La4In3 intermetallic (R-3) was studied in DFT (r2SCAN), where its formation energy per atom equals -0.56 eV atom⁻¹.

CsTlRuBr6 (I-4m2) was studied in hybrid DFT (HSE06), where its maximum local spin moment equals 1.665 Bohr magnetons.